Calculated properties

We ran r2SCAN on CaLa4Sn15 [P4/mmm] and found that its interband ε2 (0.5 eV) is 76, its interband ε2 (0.75 eV) is 53, its interband ε2 (1 eV) is 59, its interband ε2 (1.25 eV) is 42, its interband ε2 (1.5 eV) is 33 and its interband ε2 (2 eV) is 20.

When orthorhombic Rh2AuZn3 [Cmmm] is calculated with r2SCAN, the interband ε2 (3 eV) is 11 and the interband ε2 (5 eV) is 7.4.

We ran r2SCAN on orthorhombic La2Pd6GaSi [Pmmn] and found that its interband ε2 (0.5 eV) is 72, its interband ε2 (0.75 eV) is 46, its interband ε2 (1 eV) is 35, its interband ε2 (1.25 eV) is 28, its interband ε2 (1.5 eV) is 22 and its interband ε2 (2 eV) is 17.

We ran r2SCAN on orthorhombic Ti6GaC4 [Cmcm] and found that its interband ε2 (3 eV) is 16 and its interband ε2 (5 eV) is 10.

When monoclinic Ca2Rh2Ga3Sn [Cm] is calculated with r2SCAN, the interband ε2 (3 eV) is 9.8 and the interband ε2 (5 eV) is 6.0.

We ran r2SCAN on VMoB [Pnma] and found that its interband ε2 (0.5 eV) is 56, its interband ε2 (0.75 eV) is 51, its interband ε2 (1 eV) is 47, its interband ε2 (1.25 eV) is 40, its interband ε2 (1.5 eV) is 33 and its interband ε2 (2 eV) is 26.

When rhombohedral Zn7Al6 [R-3m] is calculated with r2SCAN, the interband ε2 (0.5 eV) is 265, the interband ε2 (0.75 eV) is 158, the interband ε2 (1 eV) is 105, the interband ε2 (1.25 eV) is 78, the interband ε2 (1.5 eV) is 52 and the interband ε2 (2 eV) is 19.

When tetragonal NbPd2Zn [P4/mmm] is calculated with r2SCAN, the interband ε2 (3 eV) is 15 and the interband ε2 (5 eV) is 9.4.

When Pd2VAl [P4/mmm] is calculated with r2SCAN, the interband ε2 (3 eV) is 12 and the interband ε2 (5 eV) is 6.8.

When MgPt3Zn2 [P4/mmm] is calculated with r2SCAN, the interband ε2 (0.5 eV) is 16, the interband ε2 (0.75 eV) is 32, the interband ε2 (1 eV) is 18, the interband ε2 (1.25 eV) is 19, the interband ε2 (1.5 eV) is 20 and the interband ε2 (2 eV) is 15.

When orthorhombic SrAu2Al5 [Immm] is calculated with r2SCAN, the interband ε2 (3 eV) is 19 and the interband ε2 (5 eV) is 4.0.

We ran r2SCAN on Zr4N3 [C2/m] and found that its interband ε2 (0.5 eV) is 40, its interband ε2 (0.75 eV) is 38, its interband ε2 (1 eV) is 35, its interband ε2 (1.25 eV) is 32, its interband ε2 (1.5 eV) is 26 and its interband ε2 (2 eV) is 26.

We ran r2SCAN on orthorhombic Zr3Cu [Cmcm] and found that its interband ε2 (0.5 eV) is 71, its interband ε2 (0.75 eV) is 61, its interband ε2 (1 eV) is 46, its interband ε2 (1.25 eV) is 42, its interband ε2 (1.5 eV) is 35 and its interband ε2 (2 eV) is 24.

We ran r2SCAN on tetragonal nickel trialuminide (NiAl3) [P42/n] and found that its interband ε2 (0.5 eV) is 159, its interband ε2 (0.75 eV) is 99, its interband ε2 (1 eV) is 69, its interband ε2 (1.25 eV) is 42, its interband ε2 (1.5 eV) is 34 and its interband ε2 (2 eV) is 26.

When orthorhombic Ca2Au3In [Fmmm] is calculated with r2SCAN, the interband ε2 (0.5 eV) is 50, the interband ε2 (0.75 eV) is 31, the interband ε2 (1 eV) is 19, the interband ε2 (1.25 eV) is 15, the interband ε2 (1.5 eV) is 19 and the interband ε2 (2 eV) is 9.1.

When 1T-HfTe2 [P-3m1] is calculated with r2SCAN+rVV10, the interband ε2 (3 eV) is 4.4 and the interband ε2 (5 eV) is 8.6.